Compound; Case; Theory; Initial-state Bader charge of C (no core hole) [e]; Bader charge of C with the core hole (hole charge included) [e]; Screening electrons gained by the adsorbate with the core hole (Bader count, which overstates charge transfer); Range of initial-state C 1s core-level shifts among like atoms (max − min) [eV]
α-cristobalite SiO2(101) surface with 4.9 single silanol groups per nm²; "C atom (in a molecule with no bond to the surface; bonded to 2 H, O and C; one of 3 alike) of intact adsorbed (3-aminopropyl)triethoxysilane, coverage 0.61 × 10¹⁴ cm⁻²"; r²SCAN on r²SCAN+rVV10 geometries; 0.56; -0.54; 0.05; 0.25